Pd3Au3Al in Cmmm was studied in DFT-r2SCAN, where its principal component of the electric field gradient at the aluminum site equals -1.11 ×10²¹ V/m², its EFG asymmetry parameter η at the Al site equals 0.05, its absolute value of eQV_zz/h at the aluminum nucleus equals 3.95 MHz and its highest Al NQR frequency equals 1.18 MHz.